DFT results

We ran PET-OMat-S (machine-learned potential) on TiSn [P6/mmm] and found that its heat of formation is -0.2 eV/atom.

When La₃As₂Bi [P3̄m1] is calculated with rMS-RPBEl (remark: doubtful: it includes the strain energy of another functional's geometry), the heat of formation is -1.4 eV/atom.

When ordered Al₁.₅In₀.₅S₂Se [Cm] is calculated with optB88-vdW, the heat of formation is -1.1 eV/atom.

When YVO4 [I41/amd] is calculated with mBEEF, the heat of formation is -3.3 eV/atom.

When TaNbW₂C₃ [R3m] is calculated with r2SCAN+SOC, the heat of formation is -0.2 eV/atom.

We ran HSE on Ni₅Al₃ [Cmmm] (remark: doubtful: it includes the strain energy of another functional's geometry) and found that its heat of formation is -0.5 eV/atom.

When MgInZr₈Cu₂ [I4/mmm] is calculated with HSE, the heat of formation is -0.1 eV/atom.

When Cs₂SrCdBr₆ [Fm3̄m] is calculated with mBEEF, the heat of formation is -1.9 eV/atom.